DFT results

compound & space group & system & lab value & method & remark & result \\
\hline
GeWO5 & I4mm & - & - & PET-OMat-S+D3(BJ) (machine-learned potential) & - & average volume per atom 16.5 Å3/atom \\
yttrium monotelluride (YTe) & P-6m2 & biaxial ε$_∥$ = +0.75%, (0001) plane & - & SCAN & - & average DOS within approximately ±0.2 eV of the Fermi level 1.309 states/eV per atom; mean Fermi velocity ⟨v$_F$⟩ 2.801 10⁵ m/s; elastic strain energy 0.914 meV atom⁻¹; average of the two in-plane principal stresses (tension taken as positive) 0.815 GPa \\
BaCd$_2$CSe & P3m1 & biaxial ε$_∥$ = +2%, (0001) plane & - & PET-MAD-S 1.6+D3(BJ) (machine-learned potential) & - & elastic strain energy 5.530 meV atom⁻¹; average of the two in-plane principal stresses (tension taken as positive) 1.864 GPa \\
VW$_2$GeSi$_5$ & I4mm & - & - & DFT (r2SCAN) & - & average volume per atom 13.4 Å3/atom \\
Sn2ZrTiO6 & P4mm & - & - & DFT-PBE & - & minimum optical phonon frequency ω$_{min}$ at the Γ point (imaginary modes negative) -28.81 cm⁻¹ \\
Si$_5$C$_3$Ge$_2$ & I-4m2 & under uniaxial strain of +1.2% in the [001] direction & - & DFT-PBEsol & - & average DOS within approximately ±0.2 eV of the Fermi level 0.230 states/eV per atom; σ (uniaxial, tension positive) 2.045 GPa \\
Sc$_2$In$_2$AlN$_5$ & R3m & biaxial ε$_∥$ = +0.8%, (0001) plane & - & DFT-PBEsol & - & directionally averaged hole effective mass (harmonic mean) 0.613 m_0; elastic strain energy 1.912 meV atom⁻¹; average of the two in-plane principal stresses (tension taken as positive) 3.628 GPa \\
cinnabar-type mercury(II) selenide & P3$_2$21 & - & HgSe (F-43m): band gap 0.0 eV (zero-gap material) & PBE+D3(BJ) & - & calculated min. direct gap 0.704 eV \\
Li$_2$Sr$_6$SbAsO$_{12}$ & R-3 & - & - & DFT-PBEsol & - & average volume per atom 13.4 Å3/atom \\
VSiC$_2$ & P6$_3$mc & using the ZrSiC$_2$ cell parameters & - & DFT-PBEsol & - & average DOS within approximately ±0.2 eV of the Fermi level 0.646 states/eV per atom \\
ZrTi$_3$Mo$_4$Si$_8$ & C2 & - & - & MACE-MPA-0 (machine-learned potential) & doubtful: it relaxed to a cell whose proportions differ from the given one's by over 8% & average volume per atom 15.7 Å3/atom \\
K$_2$AgSbCl$_6$ & Fm-3m & - & - & DFT-PBEsol & - & average volume per atom 28.8 Å3/atom \\
Cd$_3$S$_2$Te & P3m1 & - & - & Stillinger-Weber (force field) & - & shear modulus (VRH average) 30.13 GPa; aggregate Young's modulus Y (VRH) 76.02 GPa; C$_{11}$ 92.76 GPa; C$_{12}$ 32.50 GPa; C$_{13}$ 31.18 GPa; C$_{33}$ 103.1 GPa \\
In$_2$GaN$_2$As & P3m1 & +2% strain along [0001], no Poisson relaxation & - & PBE+D3 & - & calculated E$_g$ 0.00 eV \\
Al$_4$As$_3$Sb & Cm & (010) plane strained biaxially by +4.5%, remaining dimensions unchanged & - & GFN1-xTB (tight binding) & - & elastic strain energy 39.14 meV atom⁻¹; average of the two in-plane principal stresses (tension taken as positive) 5.561 GPa \\
Sr$_5$Cl$_2$Br$_8$ & P4/n & - & - & DFT-PBEsol & - & average volume per atom 29.8 Å3/atom \\